First-principles data

Al4 Ca1 Cs1 Ge4(001) surface in P4/mmm by DFT (PBE) -> surface energy γ 0.18 J m-2
yttrium palladium bismuthide (YPdBi) in P4/nmm, (001) slab by r2SCAN+rVV10 -> surface energy γ 0.68 J m-2